First-principles data

LiMnAu2 in Fm-3m, No. 225, up-up-down-down spin configuration by PBEsol (remark: doubtful) → energy relative to the parallel start 25.53 meV per Mn atom
MnCu4In in F-43m, No. 216, up-up-down-down spin configuration by r²SCAN (remark: doubtful) → energy relative to the parallel start 66.41 meV per Mn atom
CsAuMnTe2 in Cmme, spins 120° spiral by HSE06 (remark: doubtful: the k-mesh, or the interpolation on it, may be too coarse) → energy relative to the parallel start -107.8 meV per Mn atom
MnPdSb4 in P2/m, No. 10, ↑↓↑↓ spin order by PBEsol (remark: doubtful) → energy relative to the parallel start 6.981 meV per Mn atom
MnSb4Se7 in C2/m, spins up-up-down by r²SCAN (remark: doubtful) → energy relative to the parallel start -1.357 meV per Mn atom
MnAl2Ga in P63/mmc, spins up-up-down-down by LDA (remark: doubtful: it includes the strain energy of another functional's geometry) → energy relative to the parallel start 11.13 meV per Mn atom
MnRhAsO in Pmmn, No. 59, ↑↓↑↓ spin order by LDA (remark: doubtful) → energy relative to the parallel start -29.78 meV per Mn atom
CoMnVS4 in Cm, No. 8, up-up-down magnetic order by MS-PBEl (remark: doubtful: it includes the strain energy of another functional's geometry) → energy relative to the parallel start 20.72 meV per Mn atom
NbMnNi2 in I4/mmm, No. 139, magnetic moments in a 120° spiral by r²SCAN (remark: doubtful) → energy relative to the parallel start 149.2 meV per Mn atom
YMnC2 in Cmcm, No. 63, magnetic moments in a 90° spiral by HSE06 (remark: doubtful: it includes the strain energy of another functional's geometry) → energy relative to the parallel start 168.5 meV per Mn atom
KLa2MnO5 in Immm, No. 71, up-up-down magnetic order by LDA (remark: doubtful) → energy relative to the parallel start 79.45 meV per Mn atom
Mn3Si in P63/mmc, No. 194, up-up-down magnetic order by LDA (remark: doubtful: it includes the strain energy of another functional's geometry) → energy relative to the parallel start -13.69 meV per Mn atom